With PBEsol, we obtain for a Nb dopant on a Hf site (Nb_Hf) in a sheet of HfZrS₂Te₂ (1-in-6 replacement) a work function φ of 5.0 eV. Calculations on Ti₂Pt₃Zn₂ (0001) [R3̄m] (19.9 Å slab) with optPBE-vdW yield a work function φ of 4.6 eV. Calculations on a (010) slab of Au₂Zn₂Al (around 14 Å in thickness, indices relative to the ordered structure's axes) with HSE06 yield a work function φ of 4.3 eV. Calculations on a (110) slab of MoP (ca. 8 Å thick, outermost phosphorus exchanged for nitrogen) with HSE12 yield a work function φ of 3.9 eV. With PBEsol, we obtain for a (010) slab of Rb₂NiS₂ (around 11 Å in thickness, indices relative to the ordered structure's axes) a work function φ of 3.4 eV. With HSE06, we obtain for Au₅Ag₂Cu (100) [I4/mmm] (6.0 Å slab) a work function φ of 4.7 eV. With HSE06, we obtain for the (001) surface of Sc2As [P4/nmm] (7.4 Å film) a work function φ of 2.3 eV. Calculations on the (100) surface of LaIrSbO [P4/nmm] (8.4 Å film) with HSE06 yield a work function φ of 3.6 eV. With TASK, we obtain for the (0001) surface of Pt3Sn [P63/mmc] (6.9 Å film) a work function φ of 4.9 eV. Calculations on CsCo₂S₂ (101) [I4/mmm] (10.7 Å slab) with MVS yield a work function φ of 3.8 eV. With PBEsol, we obtain for TiNb₂Mo₃ (100) [Cmm2] (9.5 Å slab) a work function φ of 3.8 eV. With r2SCAN+D3(BJ), we obtain for TiVO₄ (100) [I4₁md] (9.7 Å slab) a work function φ of 5.6 eV. Calculations on Zr₂TaFe (110) [P4mm] (8.8 Å slab) with r2SCAN yield a work function φ of 4.0 eV. With HSE06, we obtain for a (001) slab of Mg₃PtPd (~9 Å thick ({110} of the parent tetragonal lattice), outermost Mg replaced by Ag) a work function φ of 4.5 eV. Calculations on Pd₃AuSn (001) [C2/c] (4.6 Å slab) with r2SCAN+SOC yield a work function φ of 5.0 eV. With rev-vdW-DF2, we obtain for a (100) slab of CaAuGa (thickness: approx. 8 Å, indexing: ordered cell, substitution: Sr for outermost Ca) a work function φ of 2.7 eV. With HSE06, we obtain for B2 LaTl (110) (13.9 Å slab) a work function φ of 3.2 eV. With HSE06, we obtain for the (10-10) surface of PtAgBi2 [P-3m1] (11.5 Å film) a work function φ of 4.1 eV. Calculations on the (110) surface of Ca2AuN [Cmcm] (10.3 Å film) with PBEsol (remark: doubtful) yield a work function φ of 2.6 eV. With rev-vdW-DF2, we obtain for BaPdZn₂ (112̄0) [R3m] (8.8 Å slab) a work function φ of 3.1 eV. With r2SCAN, we obtain for the (101) surface of SrRu2Ge2 [I4/mmm] (7.9 Å film) a work function φ of 4.5 eV. With HSE06, we obtain for Ta₄ZnGaC₂ (112̄0) [P6̄m2] (7.7 Å slab) a work function φ of 3.8 eV. Calculations on a nanosheet of HfTi₂Te₆ [P3̄1m] (layer number N = 1) with rVV10 (remark: doubtful) yield a work function φ of 4.9 eV. With AM05, we obtain for LaPdCuSn₂ (010) [P2₁/m] (13.4 Å slab) a work function φ of 3.7 eV.